First-principles data

rhodium at the Σ9 (114)[1-10] symmetric tilt grain boundary in bcc molybdenum, one solute atom per 0.84 nm²; RPBE (remark: the same calculation in r2SCAN missed its lab check); ΔE_seg for the most stable segregation site, bulk Mo substitutional reference (negative = attractive) -1.19 eV
monoclinic hafnia [P2₁/c], F-Nb pair (Fᵢ–Nb(Hf)), charge -2, spin 1, about C1 symmetry, nucleus: Hf with 7 O at 2.03 to 2.35 Å and 1 F at 2.27 Å, 3.38 Å from the atom with the most spin; DFT-HSE06 (remark: hardly checked against measurements for such a metal; the isotropic part lacks core polarization); principal component of A(¹⁷⁷Hf) with the smallest absolute value 4.90 MHz; ¹⁷⁷Hf principal hyperfine coupling constant (middle by magnitude) 5.25 MHz; ¹⁷⁷Hf A-tensor eigenvalue of largest magnitude 5.43 MHz
SiO₂(101) surface (α-cristobalite) bearing 4.9 OH/nm² as single silanols, reaction O-VOCl2* + H2O → O-VCl2(OH)2* (addition across a double bond; following O-H* + VOCl3 → O-VOCl2* + HCl; the grafted V is bonded to one O of the surface), 1.63 nm² cell; transition-state theory on rev-vdW-DF2//r2SCAN+rVV10 (remark: not checked against measurements); lg(r/s⁻¹) per free surface site, gas → TS, 1 Torr, 100 °C -4.0; lg(r/s⁻¹) per free surface site, gas → TS, 1 Torr, 200 °C -3.1; lg(r/s⁻¹) per free surface site, gas → TS, 1 Torr, 300 °C -2.5; lg(r/s⁻¹) per free surface site, gas → TS, 1 Torr, 400 °C -2.0; log10 of the rate coefficient in s⁻¹ for crossing the barrier out of the adsorbed state at 100 °C -1.7; log10 of the rate coefficient in s⁻¹ for crossing the barrier out of the adsorbed state at 200 °C 1.0
amorphous multicomponent oxide with In, Ga and Zn cations in a mole ratio of 10:1:1, In atom (bonded to 6 O; 3.65 Å from the defect) at interstitial H (charge -1; as a hydroxyl; nearest metals In at 2.7 Å, In at 2.8 Å, Zn at 2.9 Å, In at 3.2 Å and In at 3.3 Å); DFT-r2SCAN (remark: such values missed their lab check, which had only other elements; a learned potential made the glass; it may ionize in a larger cell; metals trap two of the electrons, and in HSE06 such forms are almost never as stable as charge +1); C_Q(¹¹⁵In) 279 MHz; electric field gradient asymmetry parameter 0.62
α-Al2O3 [R-3c], Mo on Al's site, net spin 1 μB at charge -2 and 0 μB at charge -3; DD-r2SCAN; mass-weighted displacement ΔQ between charge states -2 and -3 1.10 amu^½ Å; largest single-atom relaxation between charge states -2 and -3 0.08 Å
amorphous In-Ga-Zn oxide (In:Ga:Zn = 3:2:1), Ga atom (bonded to 4 O; 3.48 Å from the defect) at an O vacancy holding one H (charge -1; as H on metal; the missing O was bonded to 1 In, 2 Ga and 1 Zn; nearest metals Ga at 1.8 Å, Ga at 2.2 Å, In at 2.5 Å, Ga at 3.0 Å and Zn at 3.2 Å); HSE06 on r2SCAN geometries (remark: such values missed their lab check; a learned potential made the glass; it may ionize in a larger cell; metals trap two of the electrons, and in HSE06 such forms are almost never as stable as charge +1; includes a lasting rearrangement of the glass); nuclear quadrupole coupling constant C_Q of ⁷¹Ga -12.2 MHz
Al/Ni-terminated NiAl(110) with Cl at the transition state for inward diffusion, 1.4 Cl atoms/nm², between its most stable site on the surface and that 2.15 to 4.3 Å deep; rev-vdW-DF2 (remark: the saddle leads to a state with a displaced host atom); lower of the two Cl vibrational frequencies perpendicular to the path (host atoms fixed) 204 cm⁻¹; vibrational wavenumber of Cl in the frozen host (upper of two modes normal to the path) 278 cm⁻¹
m-zirconium dioxide, Cr dopant on a Zr site, charge -1, spin 3/2, about C1 symmetry, nucleus: O with 1 Cr at 1.93 Å and 2 Zr at 2.02 to 2.14 Å, 1.93 Å from the atom with the most spin; DFT-HSE06; ¹⁷O principal hyperfine coupling constant (smallest in magnitude) 1.52 MHz; intermediate-magnitude principal value of the ¹⁷O hyperfine tensor 1.65 MHz; principal component of A(¹⁷O) with the largest absolute value 6.81 MHz; core spin-polarisation contribution to A_iso(¹⁷O) 0.18 MHz